Calculated properties

Formula & Case & Functional & Remark & Initial-state indium 1s core-electron binding energy minus its mean value in the film without defects [eV] & Initial-state In 1s core-level shift (CLS) from the same atom's binding energy in the pristine structure [eV] \\
\hline
a-InGaZnO4 (cooling rate 270 K/ps) & In atom (with a share of the trapped electrons; neighbours O at 2.19, 2.21, 2.31 and 2.31 Å; nearest metal In at 2.83 Å; 3.45 Å from the defect) at interstitial H (charge -1; as a hydroxyl; nearest metals Ga at 2.5 Å, In at 2.7 Å, Zn at 3.0 Å, In at 3.4 Å and In at 3.5 Å) & r²SCAN & not checked against measurements; a learned potential made the glass; it may ionize in a larger cell; metals trap two of the electrons, and in HSE06 such forms are almost never as stable as charge +1; without the cell's charged background, about 0.2 eV higher per unit of positive charge; with the core hole its sign may differ & -0.06 & -0.38 \\